Simulation summary

Task: estimate the DFT (r2SCAN) result for a neutral Be vacancy in NaBe4As3 in P4/mmm (64-atom cell, from the pure elements).
Answer: formation energy 1.01 eV

Task: estimate the rMS-RPBEl result for a neutral Zn-on-Mg antisite in MgLaCuZn in F-43m (32-atom cell, from the pure elements) (remark: doubtful: it includes the strain energy of another functional's geometry).
Answer: formation energy 0.32 eV

Q: What does r2SCAN+rVV10 give for a neutral native Pd interstitial in Y2PdAu3Ga4 in P-4m2 (30-atom host supercell, chemical potentials taken from the elemental phases)?
A: The formation energy is 0.68 eV.

Task: estimate the hybrid DFT (HSE06) result for a neutral Cu-on-In antisite in Cu2In in Cmcm (36-atom supercell, Cu-rich conditions) (remark: doubtful: it includes the strain energy of another functional's geometry).
Answer: formation energy 0.14 eV

Task: estimate the hybrid DFT (HSE06) result for a neutral native Ge interstitial in Ge3Si in R-3 (64-atom supercell, Si-rich conditions) (remark: doubtful: it includes the strain energy of another functional's geometry).
Answer: formation energy 3.52 eV

Q: What does hybrid DFT (HSE06) give for a neutral Mo-on-Ta antisite (next to 2 Mo and 6 W) in Ta3W2Mo in Cmmm (36-atom host supercell, chemical potentials taken from the elemental phases) (remark: doubtful: it includes the strain energy of another functional's geometry)?
A: The formation energy is 0.00 eV.

Task: estimate the hybrid DFT (HSE06) result for a neutral Mg-on-Sn antisite in MgSc2Sn in P4/mmm (32-atom host supercell, chemical potentials taken from the elemental phases) (remark: doubtful: it includes the strain energy of another functional's geometry).
Answer: formation energy 1.73 eV

Task: estimate the DFT (PBEsol) result for a neutral Ba vacancy in Ba3AlN3 in P6_3/m (42-atom host supercell, chemical potentials taken from the elemental phases).
Answer: formation energy 4.62 eV